Computed values

Al₂CuNi₂Ti (010) surface (Amm2, No. 38), thickness t = 6.3 Å | LDA (remark: doubtful: it includes the strain energy of another functional's geometry) | surface energy per unit area: 1.85 J m⁻²